PbSn2Se2S [Fmm2, orthorhombic]; r²SCAN+rVV10 shifted to the HSE06 gap; refractive index at 589 nm (along a) 4.71; refractive index at 589 nm (along b) 5.34; refractive index at 589 nm (along c) 5.04
GdYO2Br2 [P4mm, tetragonal]; r²SCAN+rVV10 shifted to the HSE06 gap; refractive index at 589 nm (across c) 2.05; refractive index at 589 nm (along c) 1.96
PuTa4O12 [I4/mmm, tetragonal]; r²SCAN shifted to the HSE06 gap; refractive index at 589 nm (across c) 2.16; refractive index at 589 nm (along c) 2.33
KUSiO5(OH) [P21, monoclinic]; r²SCAN shifted to the HSE06 gap; refractive index at 589 nm (along b) 1.71; refractive index at 589 nm (nearly perpendicular to the bc plane) 1.72; refractive index at 589 nm (at 7° from c) 1.78
LiIrAg2H6 [P-3m1, trigonal]; r²SCAN shifted to the HSE06 gap; refractive index at 589 nm (across c) 2.22; refractive index at 589 nm (along c) 1.93
C5H6OS2 [P21/c, monoclinic]; r²SCAN+rVV10 shifted to the HSE06 gap; refractive index at 589 nm (at 26° from a) 1.61; refractive index at 589 nm (at 26° from c) 2.01; refractive index at 589 nm (along b) 2.04
EuAsO2Cl [P21/m, monoclinic]; r²SCAN shifted to the HSE06 gap; refractive index at 589 nm (nearly perpendicular to the bc plane) 1.97; refractive index at 589 nm (at 5° from c) 2.16; refractive index at 589 nm (along b) 2.23
RbNiRuBr6 [P312, trigonal]; r²SCAN+U+rVV10 shifted to the HSE06 gap; refractive index at 589 nm (across c) 2.19; refractive index at 589 nm (along c) 1.99
Cr2VS4 [Cm, monoclinic]; r²SCAN shifted to the HSE06 gap; refractive index at 589 nm (at 41° from c) 2.67; refractive index at 589 nm (at 42° from b) 2.75; refractive index at 589 nm (nearly perpendicular to the bc plane) 3.12
K3MoF7 [Cm, monoclinic]; r²SCAN+U shifted to the HSE06 gap; refractive index at 589 nm (at 18° from c) 1.49; refractive index at 589 nm (along b) 1.49; refractive index at 589 nm (at 52° from a) 1.50
LaGaSe2 [C2, monoclinic]; r²SCAN+rVV10 shifted to the HSE06 gap; refractive index at 589 nm (perpendicular to the ab plane) 4.01; refractive index at 589 nm (along b) 4.23; refractive index at 589 nm (along a) 4.47
KLiPb2Br6 [R3, rhombohedral]; r²SCAN+rVV10 shifted to the HSE06 gap; refractive index at 589 nm (across c) 2.14; refractive index at 589 nm (along c) 2.12
yttrium oxyorthogermanate (Y2GeO5) [Pnma, orthorhombic]; r²SCAN shifted to the HSE06 gap; refractive index at 589 nm (along a) 1.89; refractive index at 589 nm (along b) 1.90; refractive index at 589 nm (along c) 1.90; vs measured: Y2GeO5 (phase not stated): refractive index 1.848
FrTaF6 [R-3, rhombohedral]; r²SCAN shifted to the HSE06 gap; refractive index at 589 nm (across c) 1.51; refractive index at 589 nm (along c) 1.53
Li3YSc2Te6 [C2/m, monoclinic]; r²SCAN shifted to the HSE06 gap + spin-orbit coupling; refractive index at 589 nm (perpendicular to the ab plane) 3.22; refractive index at 589 nm (along b) 3.76; refractive index at 589 nm (along a) 3.77
AcAgTeSe [R-3m]; r²SCAN+rVV10 shifted to the HSE06 gap; refractive index at 589 nm (across c) 3.11; refractive index at 589 nm (along c) 2.91
AgIrF5 [C2/c]; r²SCAN shifted to the HSE06 gap; refractive index at 589 nm (at 7° from c) 1.88; refractive index at 589 nm (along b) 2.09; refractive index at 589 nm (nearly perpendicular to the bc plane) 2.45
PZT 75/25 (Pb4Zr3TiO12) [Pm, monoclinic]; r²SCAN shifted to the HSE06 gap; refractive index at 589 nm (at 43° from a) 2.38; refractive index at 589 nm (along b) 2.42; refractive index at 589 nm (at 44° from c) 2.43
Cs2PaI5Cl [I4mm]; r²SCAN+rVV10 shifted to the HSE06 gap; refractive index at 589 nm (across c) 1.88; refractive index at 589 nm (along c) 1.86
Cs2SiB4S9 [C2, monoclinic]; r²SCAN+rVV10 shifted to the HSE06 gap; refractive index at 589 nm (nearly perpendicular to the bc plane) 2.05; refractive index at 589 nm (along b) 2.09; refractive index at 589 nm (at 8° from c) 2.17
C12H15Cl2NO2S [Cc, monoclinic]; r²SCAN+rVV10 shifted to the HSE06 gap; refractive index at 589 nm (along b) 1.72; refractive index at 589 nm (nearly perpendicular to the ab plane) 1.73; refractive index at 589 nm (at 6° from a) 1.75
SrCaMgCl6 [P-31c, trigonal]; r²SCAN+rVV10 shifted to the HSE06 gap; refractive index at 589 nm (across c) 1.70; refractive index at 589 nm (along c) 1.68
perovskite LaTmO3; r²SCAN shifted to the HSE06 gap; refractive index at 589 nm (along a) 2.00; refractive index at 589 nm (along b) 1.97; refractive index at 589 nm (along c) 2.02
C17H16O3 [P21, monoclinic]; r²SCAN+rVV10 shifted to the HSE06 gap; refractive index at 589 nm (nearly perpendicular to the bc plane) 1.67; refractive index at 589 nm (along b) 1.92; refractive index at 589 nm (at 6° from c) 2.36